DFT results

r2SCAN run on RhLaGe3 [I4mm] finished: average QTAIM charge of La = 1.57 e, average QTAIM charge of Rh = -0.91 e, average QTAIM charge of Ge = -0.22 e